DFT results

According to r2SCAN meta-GGA, the (100) facet of ThCo2Al5 (Immm) (spin-unpolarized) has a vacuum work function of 4.4 eV.

According to HSE06, as a correction to r2SCAN+rVV10, the (001) facet of stannite CZTS has a HSE06 ionisation potential (IP) of 5.40 eV and a HSE06 electron affinity of 4.21 eV. When Cu2ZnSnS4 (I-4) is measured, the ionisation energy is 5.28 eV (single crystal, XPS).

At the r2SCAN meta-GGA level, the (110) facet of BaAu2O4 (I41/a) shows an adsorption energy of H2O calculated with this run's functional of -0.90 eV.

According to r2SCAN meta-GGA, a neutral Va_N center in Ti2ZnN (P63/mmc) (N-rich) has a ΔEf of 5.0 eV.

At the r2SCAN meta-GGA level, BaAg2CuV2O8 (P-1) shows a ρ of 5.62 g/cc, an E_hull (compound itself excluded from the hull) of 13 meV per atom and an E_coh per atom of 5.11 eV atom⁻¹.

At the G0W0@r2SCAN, before the exciton level, Mg2HgS3 (Fdd2) shows a theoretical G0W0 band gap without excitonic effects of 3.30 eV.

At the r2SCAN meta-GGA level, the (110) surface of Ga4As3N (P-43m) shows a surface energy σ of 0.5 J/m^2.

At the B3LYP level, InGa3O6 (Cm) shows a magnetic moment per atom of 0.0 μB/atom.

According to r2SCAN+rVV10, BaSnAs2 (I4/mcm) has a ΔHf of -0.8 eV atom⁻¹.

According to r2SCAN meta-GGA, Li2MnSnO4 (I-4m2) has a ΔHf of -2.0 eV atom⁻¹.

According to HSE06 hybrid DFT, MgV2O5 (Cmcm) has a theoretical smallest direct gap of 3.87 eV.

According to r2SCAN meta-GGA, a dilute Cu solute in Ti8CN7 (Fm-3m) has a Cu solution energy E_sol of 2.35 eV, a solution energy of Cu referenced to its chemical potential at saturation of 2.35 eV, a ΔV per Cu atom of 0.5 Å^3 and an excess of the dissolution enthalpy at saturation over its element-referenced value of 0.00 eV.